Simulation summary

According to ωB97M-V//r²SCAN+rVV10, the reaction SiH2CH3* + H* → SiH2* + CH4(g) (elimination from an adsorbed fragment; the group's CH3 leaves with the other site's H) at the two atoms of one dimer (Si-SiH2CH3 and Si-H) on otherwise H-covered Si(001) with a (2×1) reconstruction (2.36 nm² supercell) (remark: not checked against measurements; the path's product lies well above the lowest) has an overall reaction energy, products separated of 2.46 eV, a reaction energy with products still adsorbed of 2.35 eV and a desorption energy of the gaseous product of 0.11 eV.
According to RPBE//rev-vdW-DF2, the reaction Si2H6* → 2 SiH3* on Mo(110) precovered with 10.7 F per nm² (1.12 nm² cell) (remark: not checked against measurements; the layer rearranges into a higher form than its reference, and a lower one may exist; an adsorbed state may be short-lived; it may split as it lands; the layer has a lower arrangement that the search missed) has a reaction energy with each species adsorbed separately of -2.87 eV.
At the r²SCAN+rVV10//rev-vdW-DF2 level, the reaction CH3CC* → CH2CC* + H* on W(110) (remark: not checked against measurements) shows a reaction energy with each species adsorbed separately of 0.05 eV.
According to optB88-vdW//rev-vdW-DF2, the reaction Al(Me-amd)(CH3)2* → Al(Me-amd)(CH3)* + CH3* on Cu(111) (Me-amd: N,N'-dimethylacetamidinate) (remark: this method puts whole depositions too far uphill) has a reaction energy with each species adsorbed separately of -0.01 eV.
According to rev-vdW-DF2//r²SCAN+rVV10, the reaction OH* + tBuCOOH → O2CtBu* + H2O (tBuCOOH = pivalic acid) on SiOCH, modeled as methylated amorphous SiO₂ with 2.8 Si-CH₃ and 1.4 OH per nm² (surface cell area 1.45 nm²) (remark: not checked against measurements; one patch of a glass that a learned potential made; the slab may have a lower form) has a ΔE, separated reactants → adsorbed products of -0.12 eV, a reaction energy including product desorption, relative to the separated reactants of -0.03 eV and a desorption energy of the gaseous by-product of 0.09 eV.
According to r²SCAN+rVV10//rev-vdW-DF2, dissociation of adsorbed CO₂ into CO* and O* on Si-terminated NiSi₂(111) (remark: not checked against measurements) has a reaction energy with each species adsorbed separately of 0.78 eV.
At the rev-vdW-DF2 level, *MoCl₅ + *SiH₃ → *MoCl₄ + *SiH₃Cl on Si-terminated tetragonal-phase MoSi₂(112) (remark: this method puts whole depositions too far uphill) shows a reaction energy with each species adsorbed separately of 0.68 eV.
According to optB88-vdW//rev-vdW-DF2, the reaction Al(CH3CH(CH2)CH3)2(EtCp)* → Al(CH3CH(CH2)CH3)(EtCp)* + CH3CH(CH2)CH3* on Al-terminated RuAl(100) (remark: this method puts whole depositions too far uphill) has a reaction energy with each species adsorbed separately of 0.02 eV.
According to optB88-vdW//rev-vdW-DF2, the reaction CH₃NH* → CH₃* + NH* on Ni-terminated δ-Ni₂Si(100) (axes b < a < c) (remark: not checked against measurements) has a reaction energy with each species adsorbed separately of 0.32 eV.
According to rev-vdW-DF2//r²SCAN+rVV10, the reaction O-H* + Ru(tmm)(CO)3 → O-Ru(CO)3(tmm·H)* (Ru(tmm)(CO)3 = tricarbonyl(trimethylenemethane)ruthenium) at a full inhibitor layer of 3-hexyne (bound by hexyne + H* → C6H11*; 2.7 per nm²), less one molecule per cell, on amorphous MoO3 with 4.1 OH per nm² (a model of molybdenum's native oxide) (1.46 nm² cell) (remark: not checked against measurements; a surface atom is drawn up, over an unknown barrier; one patch of a glass that a learned potential made) has a ΔE, separated reactants → adsorbed products of -0.28 eV.
At the RPBE//r²SCAN+rVV10 level, the etch step CHF3(g) → CHF (on 1 O) + 2 F (each on 1 Ir) (CHF3 breaking its C-F bond) on clean IrO₂(110) surface (1.20 nm² supercell) (remark: not checked against measurements; its electronic state is in doubt) shows a product energy with respect to the separated reactants of -1.35 eV.
According to rev-vdW-DF2, dissociation of adsorbed Ta(CH₃)Cl₂ into Ta(CH₃)Cl* and Cl* on Al-terminated Al₃Ta(110) (remark: this method puts whole depositions too far uphill) has a reaction energy with each species adsorbed separately of 0.23 eV.
According to RPBE//rev-vdW-DF2, the reaction RuCl2(CO)3* + Zn* → RuCl(CO)3* + ZnCl* on Ru(0001) (remark: this method puts whole depositions too far uphill) has a reaction energy with each species adsorbed separately of -0.52 eV.
At the RPBE//rev-vdW-DF2 level, the elementary step CH₃CH₂OH* + * → CH₃CH₂O* + H* on Rh(111) (remark: not checked against measurements) shows a reaction energy with each species adsorbed separately of -0.02 eV.
According to r²SCAN+rVV10, the reaction Ge-O + H2 → Ge-H + H-O of one molecule with one Ge-O bond in GeO₂ with an amorphous structure (for one representative 1.75 Å Ge–O bond, attacked Ge coordinated by 4 O, leaving O by 2 Ge, Ge–O–Ge angle 132°) (remark: this method missed its lab check on reaction energies; a learned potential made the glass; reducing the cations instead may be far more favourable) has a reaction energy ΔE referenced to the isolated molecule and the bare glass, negative if favorable of 0.42 eV.
At the r²SCAN+rVV10 level, the reaction Si-CH3 + HBr → Si-Br + CH4 of one molecule with one Si-CH3 bond in amorphous hydrogenated silicon carbonitride (a-SiCN:H) containing 39 at.% hydrogen (Si₃₆N₂₂C₂₈H₅₄ model) (for one typical 1.87 Å bond joining the target Si (neighbors: 1 H, 3 C) to the leaving C (neighbors: 3 H, 1 Si, angles to this bond 105°, 113° and 114°)) (remark: this method missed its lab check on reaction energies; the glass is a bond-switching model) shows a ΔE_rxn (vs. free molecule + empty glass, by-product removed to the gas phase, negative = favourable) of -1.21 eV.
According to PBE0-D3(BJ) on r²SCAN+rVV10 geometries, the reaction Si-N + H2 → Si-H + H-N of one molecule with one Si-N bond in Si₂N₂O with an amorphous structure (one representative scissile bond of 1.69 Å making angles of 90° and 156° at N, first shells: 1 O and 3 N around the attacked Si, 3 Si around the leaving N) (remark: the same calculation in r2SCAN+rVV10 missed its lab check on reaction energies; a learned potential made the glass; the attacked bond doesn't fully break) has a reaction energy ΔE referenced to the isolated molecule and the bare glass, negative if favorable of 2.04 eV.
According to optB88-vdW//rev-vdW-DF2, SiH₃OCH₃* → CH₃O* + SiH₃* on Si-terminated NbSi₂(101̄2) (remark: not checked against measurements) has a reaction energy with each species adsorbed separately of -0.63 eV.
According to rev-vdW-DF2 on r²SCAN+rVV10 geometries, the reaction Si-N + H2 → Si-H + H-N of one molecule with one Si-N bond in SiBCN (amorphous, 8 at% H, model formula Si₂₈B₂₄N₅₄C₈H₁₀) (one typical site: 1.77 Å bond, attacked Si with 4 N neighbors, leaving N with 1 B and 2 Si neighbors, angles to the bond 110° and 130°) (remark: the same calculation in r2SCAN+rVV10 missed its lab check on reaction energies; the glass is a bond-switching model; other bonds change too; this glass's gap and easiest reactions may be those of defects; the attacked bond doesn't fully break) has a reaction energy ΔE referenced to the isolated molecule and the bare glass, negative if favorable of 1.04 eV.
According to r²SCAN+rVV10, the reaction N-H* + SiH2(NEt2)2 → N-SiH(NEt2)2* + H2 (SiH2(NEt2)2 = bis(diethylamino)silane) on amorphous Si3N4 with 4.3 NH2 and 4.3 NH per nm² (2.33 nm² cell) (remark: not checked against measurements; its edge-sharing tetrahedra may be unusually reactive; one patch of a glass that a learned potential made; the slab has a lower form) has a ΔE, separated reactants → adsorbed products of -0.95 eV, a reaction energy including product desorption, relative to the separated reactants of -0.86 eV, a net reaction energy with reactants and products at infinite separation and the surface annealed of -1.39 eV and a desorption energy of the gaseous by-product of 0.09 eV.
At the r²SCAN+rVV10//rev-vdW-DF2 level, the reaction Ni(CH2CHCH2)(CH2CHCH)* → Ni(CH2CHCH2)* + CH2CHCH* on Ni(111) (remark: this method puts whole depositions too far uphill) shows a reaction energy with each species adsorbed separately of 0.43 eV.
According to r²SCAN+rVV10//rev-vdW-DF2, the reaction Ti(HN(CH3)2)N* → TiN* + HN(CH3)2* on N/Ti-terminated TiN(100) (remark: this method puts whole depositions too far uphill) has a reaction energy with each species adsorbed separately of 0.35 eV.
At the HSE06-D3(BJ)//r²SCAN+rVV10 level, the reaction SiMe3(NMe2) → SiMe3* + NMe2* (SiMe3(NMe2) = (dimethylamino)trimethylsilane) on amorphous Al₂O₃ with 7.2 OH per 100 Å² of surface (surface cell area 1.11 nm²) (remark: not checked against measurements; one patch of a glass that a learned potential made; the slab has a lower form) shows a ΔE, separated reactants → adsorbed products of 0.01 eV.
At the RPBE//rev-vdW-DF2 level, SiH₂OH* → SiH₂* + OH* on Si-terminated Mo₃Si(110) (remark: not checked against measurements) shows a reaction energy with each species adsorbed separately of 0.12 eV.